DFT results

| compound | space group | case | theory | remark | E_f [eV] | measured |
|---|---|---|---|---|---|---|
| NbWMo₂ | Cmm2, orthorhombic | neutral vacant Mo site (Va_Mo) (14-fold site), 36-atom supercell, referenced to the pure elements | DFT-PBE | - | 3.61 | - |
| face-centered cubic Au | - | neutral monovacancy (Va_Au), 27-atom supercell, referenced to the pure elements | WC | doubtful: it includes the strain energy of another functional's geometry | 1.40 | Au (Fm-3m): vacancy formation energy 0.98 eV (extrapolated to zero specimen radius, quenching) |
| ordered Hf₀.₅Zr₀.₂₅Ti₀.₂₅O₂ | Pm, monoclinic | neutral vacant O site (Va_O) (next to 1 Hf and 2 Zr), 24-atom supercell, referenced to the pure elements | MACE-MPA-0 (machine-learned potential) | - | 4.98 | - |
| InAlO3 | R3m | neutral Al vacancy, 35-atom cell, from the pure elements | DFT-r2SCAN | doubtful: it includes the strain energy of another functional's geometry | 11.43 | - |
| C15 ScNi₂ | - | neutral N at an interstitial site (Nᵢ), Ni-rich environment, 24 atoms per supercell | DFT-PBEsol | - | -0.08 | - |
| ordered Ta₀.₅Nb₀.₅As₀.₂₅P₀.₇₅ | Cm, monoclinic | neutral As-on-P antisite (As_P) (site 2 of 3), 24-atom supercell, referenced to the pure elements | DFT-PBE | - | 0.86 | - |
| TiTa₂NbCo₈ | P3m1, trigonal | neutral vacant Ta site (Va_Ta) (next to 12 Co, 3 Nb and 1 Ti), 36-atom supercell, referenced to the pure elements | PET-OMat-S (machine-learned potential) | - | 2.38 | - |
| MoTe₂ | - | neutral vacant Mo site (Va_Mo) in a sheet, Te-rich environment, 36 atoms per supercell | DFT (LDA) | doubtful: it includes the strain energy of another functional's geometry | 2.11 | - |
| Ag₃In | P3̄m1, trigonal | neutral vacant Ag site (Va_Ag) (next to 12 Ag), Ag-rich environment, 36 atoms per supercell | DFT-r2SCAN | - | 1.00 | - |
| In2SeS | P-6m2 | neutral Se vacancy, 32-atom cell, from the pure elements | PET-OMAD-S (machine-learned potential) | doubtful: it includes the strain energy of another functional's geometry | 2.23 | - |
| Hf2ZrSe6 | R-3 | neutral Hf vacancy, 36-atom cell, from the pure elements | PBE+D3(BJ) | - | 6.99 | - |
| ordered InGa₀.₅Al₀.₅O₃ | R3, rhombohedral | neutral H at an interstitial site (Hᵢ), 40-atom supercell, referenced to the pure elements | PBE+D3 | doubtful: it includes the strain energy of another functional's geometry | 1.18 | - |